Calculated properties

Calculations on the gas-phase dissociative ionization e⁻ + Mo(C2H4)(CO)4 → Mo(C2H4)(CO)3 + CO⁺ + 2 e⁻ with B2GP-PLYP-D3(BJ)//ωB97X-D3(BJ) (remark: not checked against measurements) yield a thermodynamic threshold (T = 0 K) of 15.71 eV.
With CCSD(T)//ωB97X-D3(BJ), we obtain for the gas-phase dissociative electron attachment e⁻ + pyridazine → C4H3N2 (SMILES [c]1ccnnc1) + H⁻ (remark: not checked against measurements) a thermodynamic threshold (T = 0 K) of 4.03 eV.
With ωB97M-V//ωB97X-D3(BJ), we obtain for the gas-phase dissociative electron attachment e⁻ + c-C4H7F → C4H7 (SMILES [CH]1CCC1) + F⁻ (parent molecule: fluorocyclobutane) (remark: not checked against measurements) a thermodynamic threshold (T = 0 K) of 1.65 eV.
Calculations on the gas-phase dissociative ionization e⁻ + Mo(EtCp)H2 → Mo(EtCp)H + H⁺ + 2 e⁻ with ωB97M-V//ωB97X-D3(BJ) (remark: not checked against measurements; a ground state's spin is unsure) yield a thermodynamic threshold (T = 0 K) of 16.30 eV.
With B2GP-PLYP-D3(BJ)//ωB97X-D3(BJ), we obtain for the formation of rearranged Al(OH2)⁻ and neutral Cl by DEA to AlCl(OH2) in the gas phase (remark: not checked against measurements) a thermodynamic threshold (T = 0 K) of 2.37 eV.
With ωB97M-V//ωB97X-D3(BJ), we obtain for the gas-phase dissociative ionization e⁻ + GeMe3(CF3) → GeMe2(CF3) + CH3⁺ + 2 e⁻ (remark: not checked against measurements) a thermodynamic threshold (T = 0 K) of 13.22 eV.
With PBE0-D3(BJ)//ωB97X-D3(BJ), we obtain for e + InCl<sub>2</sub>(NiPr<sub>2</sub>) → NiPr<sub>2</sub> + InCl<sub>2</sub>+ + 2e (dissociative ionization, gas phase) (remark: not checked against measurements) a thermodynamic threshold (T = 0 K) of 10.42 eV.
With B2GP-PLYP-D3(BJ)//ωB97X-D3(BJ), we obtain for the gas-phase dissociative electron attachment e⁻ + SnMeI2 → SnI2 + CH3⁻ (remark: not checked against measurements) a thermodynamic threshold (T = 0 K) of 1.04 eV.
Calculations on the gas-phase dissociative ionization e⁻ + InH(OiPr) → In(OiPr) + H⁺ + 2 e⁻ with r2SCAN-D4//ωB97X-D3(BJ) (remark: not checked against measurements) yield a thermodynamic threshold (T = 0 K) of 14.64 eV.
Calculations on the gas-phase dissociative ionization e⁻ + Ag(C2H4) → Ag⁺ + C2H4 + 2 e⁻ with r2SCAN-D4//ωB97X-D3(BJ) (remark: not checked against measurements) yield a thermodynamic threshold (T = 0 K) of 7.97 eV.
With PBE0-D3(BJ)//ωB97X-D3(BJ), we obtain for the gas-phase ion-pair formation e⁻ + Me2C=CH2 → CH3C(CH)CH3⁺ (rearranged) + H⁻ + e⁻ (parent molecule: isobutene) (remark: not checked against measurements) a thermodynamic threshold (T = 0 K) of 11.11 eV.
With B2GP-PLYP-D3(BJ)//ωB97X-D3(BJ), we obtain for the gas-phase dissociative ionization e⁻ + Rh(O2CH)2 → Rh(O2CH)⁺ + O2CH + 2 e⁻ (remark: not checked against measurements) a thermodynamic threshold (T = 0 K) of 12.45 eV.
With B2GP-PLYP-D3(BJ)//ωB97X-D3(BJ), we obtain for gas-phase negative ion formation via e⁻ + MoCl<sub>4</sub>Br → MoCl<sub>3</sub>Br⁻ + Cl (remark: not checked against measurements) a thermodynamic threshold (T = 0 K) of -0.62 eV.
With r2SCAN-D4//ωB97X-D3(BJ), we obtain for the gas-phase dissociative ionization e⁻ + nPrSH → CH2CH2SH + CH3⁺ + 2 e⁻ (parent molecule: 1-propanethiol) (remark: not checked against measurements) a thermodynamic threshold (T = 0 K) of 13.51 eV.
Calculations on the gas-phase electron-impact dissociative ionization e + Si<sub>2</sub>H<sub>6</sub> → SiH<sub>3</sub>⁺ + SiH<sub>3</sub> + 2e with PBE0-D3(BJ)//ωB97X-D3(BJ) (remark: not checked against measurements) yield a thermodynamic threshold (T = 0 K) of 11.38 eV.
With ωB97M-V//ωB97X-D3(BJ), we obtain for the gas-phase ion-pair formation e⁻ + SH(OMe) → S(OMe)⁺ + H⁻ + e⁻ (remark: not checked against measurements) a thermodynamic threshold (T = 0 K) of 11.39 eV.
Calculations on the gas-phase dissociative ionization e⁻ + Ge(allyl)2 → Ge(allyl)⁺ + allyl + 2 e⁻ with r2SCAN-D4//ωB97X-D3(BJ) (remark: not checked against measurements) yield a thermodynamic threshold (T = 0 K) of 8.55 eV.
With r2SCAN-D4//ωB97X-D3(BJ), we obtain for the gas-phase dissociative electron attachment e⁻ + MgCp(NHMe) → Mg(NHMe) + Cp⁻ (remark: not checked against measurements) a thermodynamic threshold (T = 0 K) of 1.71 eV.
Calculations on the neutral H loss channel in DEA to gaseous C<sub>2</sub>H<sub>5</sub>Br leaving CH<sub>2</sub>BrCH<sub>2</sub>⁻ as a loosely bound complex (parent molecule: bromoethane) with ωB97M-V//ωB97X-D3(BJ) (remark: not checked against measurements) yield a thermodynamic threshold (T = 0 K) of 1.03 eV.
With r2SCAN-D4//ωB97X-D3(BJ), we obtain for the gas-phase dissociative ionization e⁻ + SiHMe2 → SiMe2⁺ + H + 2 e⁻ (remark: not checked against measurements) a thermodynamic threshold (T = 0 K) of 10.52 eV.
Calculations on the gas-phase ion-pair formation e⁻ + CHFCl2 → CHFCl⁺ + Cl⁻ + e⁻ with ωB97M-V//ωB97X-D3(BJ) (remark: not checked against measurements) yield a thermodynamic threshold (T = 0 K) of 8.20 eV.
With CCSD(T)//ωB97X-D3(BJ), we obtain for the gas-phase dissociative ionization e⁻ + SeH(iPr) → SeH⁺ + iPr + 2 e⁻ (remark: not checked against measurements) a thermodynamic threshold (T = 0 K) of 12.34 eV.
Calculations on gas-phase negative ion formation via e⁻ + SiHF<sub>2</sub>Br → SiHF<sub>2</sub>⁻ + Br with B2GP-PLYP-D3(BJ)//ωB97X-D3(BJ) (remark: not checked against measurements) yield a thermodynamic threshold (T = 0 K) of 2.55 eV.
With PBE0-D3(BJ)//ωB97X-D3(BJ), we obtain for the gas-phase dissociative ionization e⁻ + SiH3(CH2SiMe3) → SiH2(CH2SiMe3) + H⁺ + 2 e⁻ (remark: not checked against measurements) a thermodynamic threshold (T = 0 K) of 17.32 eV.